Simulation summary

When an aluminum–hafnium defect pair (Al_Y–Hf_Y) in cubic yttrium sesquioxide (charge 0, spin 1/2, on the Y site with 6 O at a mean 2.28 Å and the Y site with 6 O at a mean 2.28 Å, about C1 symmetry, nucleus: Al with 4 O at 1.81 to 1.88 Å, part of the defect, 3.37 Å from the atom with the most spin) is calculated with r2SCAN on HSE06 geometries, the ²⁷Al quadrupolar coupling constant is 13.3 MHz and the site spin magnetisation (Voronoi-cell integration) is 0.003 electrons.
When tetragonal (P42/nmc) Hf0.5Zr0.5O2 with La on 6.25% of the cation sites, Gd on 6.25% of the cation sites and compensating vacancies on 3.12% of the O sites (stress-free, one quasi-random Hf14Zr14La2Gd2O62 cell) is calculated with HSE06 on r2SCAN+rVV10 geometries (remark: the same calculation in r2SCAN+rVV10 missed its lab check), the total energy relative to the ferroelectric orthorhombic phase (Pca21) is -13.7 meV per formula unit.
We ran r2SCAN on HSE06 geometries on a carbon–vacancy defect pair (C_Al–V_Al) in α-aluminum(III) oxide (charge 0, spin 1, about C1 symmetry, nucleus: O with 3 Al at 1.87 to 1.94 Å, 9.36 Å from the atom with the most spin) (remark: the ground state is unsure) and found that its ¹⁷O NQCC is -10.8 MHz and its site spin magnetisation (Voronoi-cell integration) is 0.676 electrons.
We ran LAK on r2SCAN geometries on an O atom (bonded to 2 In and 1 Ga at 1.86 to 2.18 Å) in amorphous indium gallium oxide with an atomic In:Ga ratio of 1:1 (defect-free, melt-quenched sample 5) (remark: such values missed their lab check; a learned potential made the glass) and found that its ¹⁷O quadrupolar coupling constant C_Q is 5.00 MHz.
When a magnesium–vacancy defect pair (Mg_Zr–V_O) in monoclinic zirconium(IV) oxide (space group P2_1/c) (charge -1, spin 1/2, on the O site with 3 Zr at a mean 2.09 Å, about C1 symmetry, nucleus: Zr with 7 O at 2.06 to 2.27 Å, 3.4 Å from the atom with the most spin) is calculated with r2SCAN on HSE06 geometries (remark: hardly checked against measurements for such a metal; much of the isotropic part may be the PAW potential's error; the isotropic part is numerically unsure by about 3 MHz; the orbital term is left out, and may be large; the isotropic part lacks core polarization; in a test radical the isotropic part was over 25% off the all-electron value), the ⁹¹Zr isotropic hyperfine coupling constant is -8.46 MHz.
When the gas-phase insertion reaction of GeH2 with SiCl4 giving GeH2ClSiCl3 is calculated with ωB97X-D3(BJ), the interatomic distance of the former Si–Cl bond in the product is 3.58 Å, the Si–Cl Mayer bond order in the product (broken bond) is 0.03, the Si-Ge distance in the product (new bond) is 2.35 Å, the MBO(Si–Ge) for the new bond in the product is 0.92, the Ge-Cl distance in the product (new bond) is 2.15 Å and the MBO(Ge–Cl) for the new bond in the product is 1.01.
We ran transition-state theory on HSE06-D3(BJ)//r2SCAN+rVV10 on the reaction B(C2H5)3(g) + NH2* → NH(B(C2H5)2)* + C2H6(g) (exchange with a surface group; the two bonds swap partners) at a surface Al atom on otherwise H-covered AlN(0001) (H on three top atoms in four, a neighbouring Al bears H, 1.00 nm² cell) (remark: not checked against measurements; the surface rearranged as it relaxed) and found that its log10(k/s⁻¹) from the adsorbed state at 1100 °C is 8.2, its log10(k/s⁻¹) from the adsorbed state at 1350 °C is 9.0 and its log10(k/s⁻¹) from the adsorbed state at 1600 °C is 9.6.
We ran r2SCAN+rVV10 on a 4-atom Sn cluster on single-layer hexagonal BN (unreacted adsorbed state) (remark: this method missed its lab check) and found that its E_upright/heaped − E_flat is 0.39 eV.
When an As vacancy near the interface of Al2O3 on In0.5Ga0.5As(110) (9.1 Å into the In0.5Ga0.5As from interface 2, the lower (110) face of In0.5Ga0.5As against Al2O3, at a site bonded to 2 Ga + 2 In) is calculated with HSE06 (remark: one site in one model; this method missed its lab check), the a_iso (115In, atom with the most spin, q = +2) is 470.2 MHz.
When N on O's site in HfZrO4 (space group Pc) (on the O site with 2 Hf + 1 Zr neighbours at a mean 2.11 Å, net spin 0 μB at charge +1 and 1 μB at charge 0) is calculated with r²SCAN (remark: one charge is never the lowest (negative U); this method missed its lab check), the (0/+1) level relative to the valence band maximum is 0.90 eV and the (0/+1) level's depth below the conduction band minimum is 3.57 eV.
We ran HSE06 ΔSCF on r2SCAN+rVV10 geometries on a surface N atom (bonded to 2 H, and to C of the adsorbate; donating an H bond to O; 1.7 Å above the adsorbate-free surface's top heavy atom) beside reacted W(CO)6 (turned into C6H2NO6W (with NH2 from the slab, on Hf)) on aminated (001) surface of monoclinic HfO2 with 3.8 bridging NH2 and 3.8 bridging OH groups per nm² (surface concentration Γ = 0.95 nm⁻²) (remark: its lab check passed, but had no case like this; the surface is metastable, as it has a lower form; other products may be lower) and found that its N 1s core ionization energy (relative to the vacuum level of the surface with no adsorbate, calibrated using one experimental peak) is 404.33 eV.
We ran DD-PBE0 on HSE06 geometries on a selenium substitutional (Se_C) in cubic diamond (carbon) (charge +1, spin 1/2, about Cs symmetry, nucleus: C with 3 C at 1.49 to 1.54 Å and 1 Se at 1.80 Å, 1.8 Å from the atom with the most spin, mean of 2 alike) and found that its isotropic HFCC for ¹³C is 85.1 MHz, its ¹³C anisotropic hyperfine parameter b (A∥ = a + 2b) is 15.7 MHz and its site spin magnetisation (Voronoi-cell integration) is 0.133 electrons.
When an Al atom (bonded to 4 O at 1.71 to 1.81 Å; 2.5 Å from the defect's centre; 0.7 Å into the amorphous Al2O3 from the interface) at an O vacancy (charge +2; 1.9 Å into the amorphous Al2O3 from the interface) in a stack of amorphous Al2O3 on bixbyite In2O3(001) is calculated with HSE06 ΔSCF (remark: atoms' shifts narrowly missed their lab check; one small model of the interface; includes a wider rearrangement of the stack; the frozen core made Al's shifts 12% off in test molecules), the core-level shift (CLS) of Al 2p from its mean binding energy inside the pristine (defect-free) amorphous Al2O3 is -0.44 eV.
We ran ωB97M-V//ωB97X-D3(BJ) on electron-impact dissociative ionization of gaseous TiCl3(Me-amd) to TiCl3⁺ and neutral Me-amd, with 2 electrons leaving (Me-amd: N,N'-dimethylacetamidinato) (remark: not checked against measurements) and found that its thermochemical threshold Eth(0 K) is 12.53 eV.
We ran HSE06 ΔSCF on r2SCAN geometries on an O atom (neighbours Ga at 1.89 Å (which has 4 O), Ga at 1.93 Å (4 O), Ga at 2.07 Å (4 O); 3.15 Å from the defect) at an O vacancy (charge +2; the missing O was bonded to 2 Ga and 2 Zn; nearest metals Ga at 2.2 Å, Ga at 2.4 Å, Zn at 2.5 Å, Zn at 2.8 Å and Ga at 3.4 Å) in amorphous Ga-Zn oxide (Ga:Zn = 5:1) (remark: not checked against measurements; a learned potential made the glass; without the cell's charged background, about 0.2 eV higher per unit of positive charge) and found that its O 1s XPS binding energy shift vs. the mean over O atoms in the defect-free film is 0.90 eV.
When an ordered monolayer of the alkyne C8H6 (R-C≡CH → RCC* + ½ H2, R = phenyl) on bare Ta(110) (3.72 molecules per nm², 2 per cell) is calculated with r2SCAN+rVV10 on rev-vdW-DF2 geometries (remark: this kind of calculation missed its lab check; such changes were mostly too negative), the work function shift ΔΦ on coating is -0.94 eV.
We ran rev-vdW-DF2 on surface decomposition of SiBrI* to SiBr* + I* on the Si termination of Mo5Si3(110) (remark: not checked against measurements) and found that its energy of reaction with all species adsorbed separately is -0.64 eV.
When an extra V atom in amorphous Si3N4 (charge 0, mean over cells' lowest sites) is calculated with r²SCAN (remark: a learned potential made the glass; the guest binds to a flaw of the glass in some cells), the V Bader charge is 1.36 e and the spin moment of the whole cell (N↑ − N↓) is 2.5 Bohr magnetons.
When Sc on Si's site next to vanadium (V, which isn't a vacancy) on Si's site in 4H-SiC (space group P63mc) (4H polytype, charge 0, on the Si site with 4 C at 1.88 to 1.89 Å and the Si site with 4 C at 1.89 to 1.90 Å) is calculated with r²SCAN (remark: such values missed their lab check), the initial-state C 1s core-level binding energy shift relative to the pristine crystal for an atom 1.3 Å from the defect center is -0.04 eV, the initial-state C 1s core-level binding energy shift relative to the pristine crystal for an atom 2.0 Å from the defect center is 0.34 eV, the average change in carbon 1s binding energy from its perfect-crystal value for 2 atoms 2.7 Å from the defect center (initial-state approximation) is -0.92 eV, the average change in silicon 2p binding energy from its perfect-crystal value for 2 atoms 2.7 Å from the defect center (initial-state approximation) is -0.09 eV, the average change in carbon 1s binding energy from its perfect-crystal value for 2 atoms 3.0 Å from the defect center (initial-state approximation) is 0.23 eV and the initial-state C 1s core-level binding energy shift relative to the pristine crystal for an atom 3.5 Å from the defect center is -0.89 eV.
We ran HSE06 on sodium substituting for magnesium (Na_Mg) in magnesium cadmium telluride (Mg3CdTe4) (space group P-43m) (alloy with ordered site occupancies) (remark: spin-orbit coupling matters here, and is left out; a lower state may be missing; the host's gap may be too narrow; not checked against measurements) and found that its (-1/+1) level relative to the valence band maximum is 0.38 eV and its (-1/+1) level's depth below the conduction band minimum is 2.37 eV.
We ran HSE06-D3(BJ)//r2SCAN+rVV10 with a ωB97M-V cluster correction on the etch step (*N)2(*NH)SiCl + HF(g) → (*N)2SiClF···*NH2 (HF adding across the Si-N back bond (to *NH)) on β-Si3N4(0001) with 6.0 NH2 and 6.0 NH per nm² (1.50 nm² cell) (remark: r2SCAN+rVV10 missed its lab check on barriers; a higher saddle may lie on the way) and found that its forward barrier from the adsorbed state is 1.71 eV.
When the SiH2I2* → SiH2I* + I* step on Si-terminated Mo3Si(110) at a N(CH3)2 precoverage of 3.7 nm⁻² (slab cell with a surface area of 1.35 nm²) is calculated with harmonic transition-state theory on r2SCAN+rVV10//rev-vdW-DF2 (remark: the same calculation in rev-vdW-DF2 missed its lab check on clean surfaces' barriers; the layer rearranges into a higher form than its reference, and a lower one may exist; the search may have missed a lower arrangement of the layer; any barrier to entering the layer is left out), the base-10 logarithm of the reaction probability per incident gas molecule at 300 °C, if not blocked by the layer is 0.0.
When an O atom (neighbours Ga at 1.85 Å (which has 4 O), Ga at 1.87 Å (3 O), Ga at 1.92 Å (4 O); 2.62 Å from the defect) at an O vacancy holding two H (charge 0; as two H on metals; the missing O was bonded to 3 Ga; nearest metals Ga at 1.9 Å, Ga at 2.0 Å, Ga at 2.1 Å, Ga at 3.7 Å and Ga at 3.9 Å) in amorphous indium gallium oxide with an atomic In:Ga ratio of 1:5 is calculated with r2SCAN ΔSCF (remark: not checked against measurements; a learned potential made the glass), the O 1s XPS binding energy shift vs. the mean over O atoms in the defect-free film is 0.56 eV.
We ran r2SCAN-D4/SMD//B3LYP-D4 on the wet-etch step in which aqueous HF2⁻ breaks the Si-O bond of the SiO2 cluster model SiF3-OSiH3 (3 additional explicit water molecules, 1 M etchant, associative mechanism) (remark: this method missed its lab check; the change with temperature is unreliable) and found that its log10 of the Eyring rate constant per bond (s⁻¹) at 80 °C and 1 M etchant is 9.0.
We ran r2SCAN on HSE06 geometries on a sulfur–tellurium defect pair (S_Si–Te_Si) in diamond cubic elemental silicon (space group Fd-3m) (charge +1, spin 1/2, about Cs symmetry, nucleus: Si with 1 S at 2.31 Å and 3 Si at 2.33 to 2.35 Å, with the most spin, mean of 2 alike) (remark: probably depends on the cell's size; sensitive to the k-mesh) and found that its site spin magnetisation (Voronoi-cell integration) is 0.088 electrons.
When vacant O site near the boundary between non-crystalline La2O3 and non-crystalline HfO2 (at a depth of 0.4 Å in amorphous La2O3 from interface 2, with 1 Hf and 3 La nearest neighbors) is calculated with r²SCAN (remark: one site in one model; the defect moves or rebonds away from this site; a lower structure may be missing; the same calculation in HSE06 missed its lab check), the +2/+1 trap level above the valence band edge of amorphous La2O3 is 2.56 eV.
When a Zn atom (bonded to 4 O; 3.74 Å from the defect) at an O vacancy holding two H (charge 0; as two H on metals; the missing O was bonded to 3 In and 1 Zn; nearest metals In at 1.7 Å, Zn at 2.3 Å, In at 2.4 Å, In at 2.7 Å and In at 3.6 Å) in amorphous indium zinc oxide with an atomic In:Zn ratio of 1:3 is calculated with r²SCAN (remark: such values missed their lab check; a learned potential made the glass; the sign means little, as η is near 1), the ⁶⁷Zn C_Q is -22.8 MHz and the EFG asymmetry parameter η is 0.91.
We ran LAK on r2SCAN geometries on AlN (P63mc) with Ge on 2.78% of the Al sites (1.3×10²¹ cm⁻³) (periodic array of neutral dopants, at the undoped r2SCAN lattice, no spin-orbit coupling) (remark: not checked against measurements) and found that its mean energy of the majority-spin Ge p level in the conduction band (above the valence band edge) is 6.05 eV, its bottom of the majority-spin Ge p level in the conduction band (above the valence band edge) is 5.85 eV, its top of the majority-spin Ge p level in the conduction band (above the valence band edge) is 6.58 eV, its filling of the majority-spin Ge p level in the conduction band is 0.0 % and its share on Ge of the majority-spin Ge p level in the conduction band is 30 %.
When a surface O atom (bonded to Si, and to Si of the adsorbate; 0.1 Å above the adsorbate-free surface's top heavy atom) beside the adsorbed product of the step O-SiHCl2* + NH3 → O-SiHCl(NH2)* + HCl (earlier: SiHCl3 binds at O-H and loses Cl as HCl) on α-cristobalite SiO2(101) slab with single (Q3) silanols at a coverage of 4.9 nm⁻² (surface concentration Γ = 0.61 nm⁻²) is calculated with r2SCAN ΔSCF on r2SCAN+rVV10 geometries (remark: its lab check passed, but had no case like this; the product may have lower forms), the O 1s core ionization energy (relative to the vacuum level of the surface with no adsorbate, calibrated using one experimental peak) is 538.25 eV, the O 1s chemical shift referenced to the substrate's own O 1s line is 0.28 eV, the initial-state contribution to the O 1s core-level shift relative to the substrate peak is 0.20 eV and the core-hole screening contribution to the O 1s BE shift relative to the substrate signal is 0.08 eV.
We ran LAK on r2SCAN geometries on an In atom (bonded to 6 O; 3.88 Å from the defect) at interstitial H (charge -1; as H on metal; nearest metals Zn at 1.6 Å, Zn at 1.7 Å, In at 2.9 Å, In at 3.3 Å and Zn at 3.6 Å) in amorphous indium zinc oxide with an atomic In:Zn ratio of 2:1 (remark: such values missed their lab check, which had only other elements; a learned potential made the glass; usually not the lowest form at this charge; includes a lasting rearrangement of the glass) and found that its quadrupole coupling constant C_Q of ¹¹⁵In is 110 MHz.
We ran r2SCAN-D4/SMD//B3LYP-D4 with 12 explicit outer waters on the uptake of C3H2O4²⁻ by [In(C3H2O4)2(H2O)2]⁻ in aqueous solution, yielding [In(C3H2O4)3]³⁻ + 2 H2O (ligand, in any protonation state: malonate) (remark: the same calculation in ωB97M-V/SMD missed its lab check; the method's mean absolute error on like measurements is 2.9 log units) and found that its decadic logarithm of the complexation constant at 25 °C is -3.1.
We ran DD-r2SCAN on an arsenic–phosphorus defect pair (As_Ge–P_Ge) in diamond-cubic germanium (space group Fd-3m) (overall spin moment 0 μB when the defect charge is +2, 1 μB when it is +1) (remark: the pair isn't bound at some charges; from an extrapolated curve; such barriers missed their lab check, and real ones can be far lower) and found that its Marcus-theory energy barrier to electron capture, initial charge +2 is 0.10 eV and its ΔEb for h⁺ capture (Marcus), initial charge state +1 is 0.02 eV.